First-principles data

LAK on r²SCAN geometries gives an In atom (with a share of the trapped electrons; neighbours O at 2.12, 2.13, 2.16 and 2.47 Å; nearest metal In at 3.07 Å; 1.64 Å from the defect) at an O vacancy (charge 0; the missing O was bonded to 3 In; nearest metals In at 1.6 Å, In at 2.0 Å, In at 2.1 Å, Zn at 3.6 Å and Zn at 3.6 Å) in In-Zn-O in the amorphous phase (In:Zn at. ratio 2:1) (remark: such values missed their lab check, which had only other elements; a learned potential made the glass; the sign means little, as η is near 1) a nuclear quadrupole interaction constant C_Q(¹¹⁵In) of -110 MHz and a η (EFG) of 0.89.
r²SCAN predicts that an In atom (with a share of the trapped electrons; neighbours O at 2.14, 2.31, 2.31 and 2.45 Å; nearest metal In at 2.91 Å; 4.28 Å from the defect) at interstitial H (charge -1; as a hydroxyl; nearest metals Ga at 2.7 Å, Ga at 2.7 Å, In at 2.8 Å, In at 2.8 Å and Ga at 3.2 Å) in In-Ga-O in the amorphous phase (In:Ga at. ratio 3:1) (remark: such values missed their lab check, which had only other elements; a learned potential made the glass; metals trap two of the electrons, and in HSE06 such forms are almost never as stable as charge +1; includes a lasting rearrangement of the glass; the sign means little, as η is near 1) has a nuclear quadrupole interaction constant C_Q(¹¹⁵In) of 332 MHz and a η (EFG) of 0.99.
LAK on r²SCAN geometries predicts that an In atom (bonded to 6 O; 3.78 Å from the defect) at an O vacancy holding two H (charge 0; as two H on metals; the missing O was bonded to 2 In and 2 Zn; nearest metals Zn at 1.9 Å, In at 2.4 Å, Zn at 2.6 Å, In at 2.8 Å and Zn at 3.0 Å) in amorphous In-Zn oxide (In:Zn = 1:2) (remark: such values missed their lab check, which had only other elements; a learned potential made the glass) has a nuclear quadrupole interaction constant C_Q(¹¹⁵In) of -172 MHz.
HSE06 on r²SCAN geometries predicts that an In atom (bonded to 5 O; 3.74 Å from the defect) at interstitial H (charge -1; as a hydroxyl; nearest metals Zn at 2.6 Å, In at 2.9 Å, In at 2.9 Å, Ga at 3.0 Å and In at 3.1 Å) in amorphous In-Ga-Zn-O (In:Ga:Zn = 3:1:1) (remark: such values missed their lab check, which had only other elements; a learned potential made the glass; it may ionize in a larger cell; metals trap two of the electrons, and in HSE06 such forms are almost never as stable as charge +1; the sign means little, as η is near 1) has a nuclear quadrupole interaction constant C_Q(¹¹⁵In) of -231 MHz.
HSE06 on r²SCAN geometries gives an In atom (bonded to 5 O at 2.08 to 2.16 Å) in amorphous In-Ga-Zn-O (In:Ga:Zn = 2:3:1) (pristine, quenched model 7) (remark: such values missed their lab check, which had only other elements; a learned potential made the glass) a nuclear quadrupole interaction constant C_Q(¹¹⁵In) of 306 MHz.
HSE06 on r²SCAN geometries gives an In atom (bonded to 5 O; 3.01 Å from the defect) at interstitial H (charge +1; as a hydroxyl; nearest metals In at 2.5 Å, In at 2.6 Å, In at 2.8 Å, Ga at 2.9 Å and In at 3.0 Å) in amorphous In-Ga oxide (In:Ga = 2:1) (remark: such values missed their lab check, which had only other elements; a learned potential made the glass; includes a lasting rearrangement of the glass) a nuclear quadrupole interaction constant C_Q(¹¹⁵In) of -152 MHz.
HSE06 on r²SCAN geometries gives an In atom (bonded to 5 O; to 7 O without the defect; 2.50 Å from the defect) at an O vacancy (charge +2; the missing O was bonded to 2 In and 2 Zn; nearest metals Zn at 2.2 Å, In at 2.3 Å, In at 2.5 Å, Zn at 2.5 Å and In at 3.4 Å) in amorphous In-Ga-Zn-O (In:Ga:Zn = 10:1:1) (remark: such values missed their lab check, which had only other elements; a learned potential made the glass) a nuclear quadrupole interaction constant C_Q(¹¹⁵In) of 332 MHz.
r²SCAN predicts that an In atom (bonded to 6 O at 2.08 to 2.65 Å) in amorphous In-Ga-Zn-O (In:Ga:Zn = 3:2:1) (pristine, quenched model 6) (remark: such values missed their lab check, which had only other elements; a learned potential made the glass; the sign means little, as η is near 1) has a nuclear quadrupole interaction constant C_Q(¹¹⁵In) of 140 MHz and a η (EFG) of 0.90.
r²SCAN gives an In atom (bonded to 6 O at 2.10 to 2.34 Å) in In-Zn-O in the amorphous phase (In:Zn at. ratio 1:1) (pristine, quenched model 6) (remark: such values missed their lab check, which had only other elements; a learned potential made the glass) a nuclear quadrupole interaction constant C_Q(¹¹⁵In) of -266 MHz and a η (EFG) of 0.66.
HSE06 on r²SCAN geometries gives an In atom (bonded to 6 O; 3.69 Å from the defect) at an O vacancy (charge 0; the missing O was bonded to 1 In, 2 Ga and 1 Zn; nearest metals Ga at 1.5 Å, Zn at 1.7 Å, Ga at 2.3 Å, In at 2.3 Å and Ga at 3.5 Å) in amorphous In-Ga-Zn-O (In:Ga:Zn = 1:4:1) (remark: such values missed their lab check, which had only other elements; a learned potential made the glass) a nuclear quadrupole interaction constant C_Q(¹¹⁵In) of -320 MHz.
HSE06 on r²SCAN geometries gives an In atom (bonded to 5 O at 2.11 to 2.20 Å) in In-Zn-O in the amorphous phase (In:Zn at. ratio 5:1) (pristine, quenched model 3) (remark: such values missed their lab check, which had only other elements; a learned potential made the glass) a nuclear quadrupole interaction constant C_Q(¹¹⁵In) of 150 MHz.
HSE06 on r²SCAN geometries gives an In atom (bonded to 5 O; 2.64 Å from the defect) at an O vacancy holding two H (charge +2; as one H on metal and a hydroxyl; the missing O was bonded to 3 In; nearest metals In at 2.1 Å, In at 2.1 Å, In at 2.2 Å, In at 3.0 Å and In at 3.5 Å) in amorphous In-Ga-Zn-O (In:Ga:Zn = 4:1:1) (remark: such values missed their lab check, which had only other elements; a learned potential made the glass; the structure isn't a minimum in HSE06) a nuclear quadrupole interaction constant C_Q(¹¹⁵In) of 252 MHz.
HSE06 on r²SCAN geometries predicts that an In atom (bonded to 5 O at 2.03 to 2.32 Å) in In2O3 (amorphous) (pristine, quenched model 7) (remark: such values missed their lab check, which had only other elements; a learned potential made the glass) has a nuclear quadrupole interaction constant C_Q(¹¹⁵In) of -261 MHz.
r²SCAN predicts that an In atom (bonded to 6 O; 2.29 Å from the defect) at an O vacancy holding one H (charge -1; as H on metal; the missing O was bonded to 1 In and 2 Ga; nearest metals Ga at 2.0 Å, Ga at 2.2 Å, In at 2.3 Å, In at 2.8 Å and In at 3.5 Å) in In-Ga-O in the amorphous phase (In:Ga at. ratio 1:1) (remark: such values missed their lab check, which had only other elements; a learned potential made the glass; metals trap two of the electrons, and in HSE06 such forms are almost never as stable as charge +1; includes a lasting rearrangement of the glass) has a nuclear quadrupole interaction constant C_Q(¹¹⁵In) of -225 MHz and a η (EFG) of 0.65.
HSE06 on r²SCAN geometries predicts that an In atom (neighbours O at 2.09, 2.12, 2.18 and 2.18 Å; H at 1.81 Å; nearest metal Zn at 2.87 Å; 1.81 Å from the defect) at interstitial H (charge -1; as H on metal; nearest metals In at 1.8 Å, Zn at 1.9 Å, Ga at 2.7 Å, Zn at 2.8 Å and In at 3.6 Å) in amorphous In-Ga-Zn-O (In:Ga:Zn = 2:1:2) (remark: such values missed their lab check, which had only other elements; a learned potential made the glass; usually not the lowest form at this charge; includes a lasting rearrangement of the glass) has a nuclear quadrupole interaction constant C_Q(¹¹⁵In) of 294 MHz and a η (EFG) of 0.57.
HSE06 on r²SCAN geometries predicts that an In atom (bonded to 6 O at 2.10 to 2.54 Å) in amorphous In-Ga-Zn-O (In:Ga:Zn = 1:1:2) (pristine, quenched model 7) (remark: such values missed their lab check, which had only other elements; a learned potential made the glass) has a nuclear quadrupole interaction constant C_Q(¹¹⁵In) of -259 MHz.
r²SCAN gives an In atom (bonded to 6 O at 2.07 to 2.34 Å) in amorphous In-Ga-Zn oxide (In:Ga:Zn = 5:1:6) (defect-free, quenched sample 7) (remark: such values missed their lab check, which had only other elements; a learned potential made the glass) a nuclear quadrupole interaction constant C_Q(¹¹⁵In) of 187 MHz and a η (EFG) of 0.23.
HSE06 on r²SCAN geometries predicts that an In atom (bonded to 6 O; 3.75 Å from the defect) at an O vacancy with one H 3.5 Å away (charge -1; as H on metal; the missing O was bonded to 3 In and 1 Ga; the metals nearest to the vacant site are In at 1.6 Å, In at 1.8 Å, In at 2.2 Å, Zn at 3.5 Å and Ga at 3.6 Å) in amorphous InGaZnO4 (remark: such values missed their lab check, which had only other elements; a learned potential made the glass; metals trap two of the electrons, and in HSE06 such forms are almost never as stable as charge +1; the sign means little, as η is near 1) has a nuclear quadrupole interaction constant C_Q(¹¹⁵In) of 95 MHz.
LAK on r²SCAN geometries predicts that an In atom (bonded to 6 O; 3.91 Å from the defect) at interstitial H (charge -1; as H on metal; nearest metals Zn at 1.7 Å, Zn at 1.7 Å, Zn at 2.9 Å, Zn at 3.1 Å and Zn at 3.2 Å) in In-Zn-O in the amorphous phase (In:Zn at. ratio 1:5) (remark: such values missed their lab check, which had only other elements; a learned potential made the glass; usually not the lowest form at this charge) has a nuclear quadrupole interaction constant C_Q(¹¹⁵In) of 141 MHz.
HSE06 on r²SCAN geometries gives an In atom (bonded to 5 O at 2.08 to 2.27 Å) in In-Ga-O in the amorphous phase (In:Ga at. ratio 1:5) (pristine, quenched model 6) (remark: such values missed their lab check, which had only other elements; a learned potential made the glass) a nuclear quadrupole interaction constant C_Q(¹¹⁵In) of -117 MHz.
HSE06 on r²SCAN geometries gives an In atom (bonded to 5 O; to 6 O without the defect; 2.45 Å from the defect) at interstitial H (charge +1; as a hydroxyl; nearest metals In at 2.5 Å, Ga at 2.5 Å, Zn at 2.9 Å, In at 2.9 Å and In at 3.1 Å) in amorphous In-Ga-Zn-O (In:Ga:Zn = 5:1:3) (remark: such values missed their lab check, which had only other elements; a learned potential made the glass; includes a lasting rearrangement of the glass) a nuclear quadrupole interaction constant C_Q(¹¹⁵In) of 278 MHz.